ZrPbO₄ (I4₁/a) / the RPA on formation and cohesion (on r2SCAN's orbitals) / cohesive energy by the RPA 5.41 eV per atom
Ni₄Ti₄Ge₇ (I4/mmm) / GGA-PBEsol / formation energy -0.60 eV/atom
V₆SnO₁₂ (R3̄) / r2SCAN+U (remark: the magnetic order is undecided) / largest atomic moment 1.36 μB / magnetisation 0.61 T / size of the spin polarisation at Fermi level 100 %
Ba3Ti3O8 (P-1) / r2SCAN+U / bulk modulus 135 GPa
half-Heusler RhZrSb / r2SCAN+rVV10 / net magnetic moment 0.00 μB/atom
Ba₄AsS₂ (Cmcm), spin-restricted / r²SCAN / density 4.45 g/cm³ / cohesive energy 4.21 eV/atom / states at Fermi level 0.836 per eV per atom
FeAl (P4/mmm) / r²SCAN / shear modulus 82.2 GPa / Young's modulus 206 GPa; vs observed: FeAl (B2, Pm-3m): Young's modulus 261 GPa
Sn₃Pd₁₂Fe (P4/mmm) / r²SCAN (remark: the magnetic order is undecided) / largest atomic moment 3.64 μB / magnetisation 0.22 T / size of the spin polarisation at Fermi level 27 % / lead of parallel spins over the best other order 3 meV per magnetic atom
In₁₂AuLa₄ (Im3̄m), (211) surface plane / r²SCAN / surface energy 0.84 J/m2
Ga₅Mn₂ (P4/mbm), (110) surface plane / r²SCAN / surface energy 1.08 J/m2
Sn₄Ga₂Mn₆Zr (P6/mmm) / r²SCAN / density 7.36 g/cm³ / energy above competing phases 50 meV/atom / cohesive energy 3.52 eV/atom / states at Fermi level 0.56 per eV per atom
MnPaSi (Pnma) / r²SCAN / volume 18.0 Å³/atom